First-principles data

Task: estimate the r²SCAN+rVV10 result for an O vacancy near the interface of an amorphous SiO₂ layer on a MoS₂ monolayer (3.5 Å into the amorphous SiO2 from interface 2, at a site bonded to 2 Si) (remark: one site in one model; includes a wider rearrangement of the stack; not converged with the cell's size; the same calculation in HSE06 missed its lab check).
Answer: transition level above valence band of monolayer MoS2 (+2/0) 0.05 eV

Task: estimate the HSE06+D3(BJ) result for a Mo vacancy near the interface of amorphous HfO2 on monolayer MoS2 (3.0 Å into the monolayer MoS2 from interface 1, at a site bonded to 6 S) (remark: one site in one model; includes a wider rearrangement of the stack; the carrier is trapped on other atoms nearby; not converged with the cell's size; this method missed its lab check).
Answer: transition level above valence band of monolayer MoS2 (+4/+3) 0.16 eV, transition level below conduction band of monolayer MoS2 (+4/+3) 1.96 eV, transition level above valence band of amorphous HfO2 (+4/+3) 0.98 eV, transition level below conduction band of amorphous HfO2 (+4/+3) 4.57 eV, transition level above valence band of monolayer MoS2 (+3/+2) 0.76 eV and transition level below conduction band of monolayer MoS2 (+3/+2) 1.36 eV